DFT results

Formula; Symmetry; Case; Theory; Remark; ΔE_sub [eV]
HfAsP; P4/nmm, #129; Zr atom occupying a Hf lattice site (Zr_Hf), sublattice concentration 1/8; r²SCAN; doubtful: the cells may differ in a second way, such as a distortion that only some of them made, so their differences needn't come from the stated change; -0.32
Ti3Ga2N; P4132, #213; C atom occupying a N lattice site (C_N), sublattice concentration 1/4; HSE06; -; 2.08
ZrSi2; C2/c, #15; Sn atom occupying a Zr lattice site (Sn_Zr), sublattice concentration 1/10; PBEsol; -; 4.97
TiRu6Al5; C2/m, #12; Cd atom occupying an Al lattice site (Cd_Al) (site 1 of 3), sublattice concentration 1/15; PET-OMAD-S (machine-learned potential); -; 2.87
HfZr4CN4; I4mm, #107; Nb atom occupying a Zr lattice site (Nb_Zr) (site 3 of 4), sublattice concentration 1/20; MACE-MPA-0 (machine-learned potential); -; 1.37
SiO2; C2/m, #12; Li atom occupying a Si lattice site (Li_Si) (site 1 of 2), sublattice concentration 1/12; PBEsol; doubtful: it relaxed to a cell whose proportions differ from the given one's by over 8%; 9.46
WTiMo2S8; Pmm2; Re substituting for Mo (site 2 of 2), 1 in 4; optB88-vdW; doubtful: it includes the strain energy of another functional's geometry; 0.26
Nb3MoAl2C2; P3m1, #156; Cr atom occupying a Nb lattice site (Cr_Nb) (site 1 of 3), sublattice concentration 1/12; WC; doubtful: it includes the strain energy of another functional's geometry; 1.21